r2SCAN gives a neutral Y monovacancy (VY) (site 1 of 2) in tetragonal AgPd$_{12}$Y$_3$ in P4/mmm (periodic cell with 32 atoms) a D(E) averaged from about 0.4 eV below to about 0.4 eV above E$_F$ of 0.777 states/eV per atom.